Simulation summary

Formula	Symmetry	System	Method	Remark	Substitutional energy [eV]
Mg3GaAlN4	Cc	Co_Al, substitution level 1/4	HSE06	-	3.40
Hf4IrPd	P4/mcc	Pt_Pd, substitution level 1/4	PBEsol	-	-0.92
chalcopyrite ZnSnAs2	I-42d	W_Zn, substitution level 1/8	HSE06	doubtful: it includes the strain energy of another functional's geometry	3.61
stannite Cu2HgSiTe4	I-42m	Pt_Cu, substitution level 1/8	r2SCAN+D3(BJ)	-	0.71
Pd3ZnIn2	P4/mmm	Ni_Pd (next to 4 In, 6 Pd and 4 Zn), substitution level 1/12	PBEsol	-	0.85
HgIn2PbCl4	C2/m	Cd_In, substitution level 1/6	OFR2	doubtful: it includes the strain energy of another functional's geometry	0.50
L12 Pt3Ag	Pm-3m	Ca_Ag, substitution level 1/8	BEEF-vdW	doubtful: it includes the strain energy of another functional's geometry	-2.24
NaLi2InF6	R3	Mg substituting for Li (site 1 of 2), 1 in 8	r²SCAN	-	0.50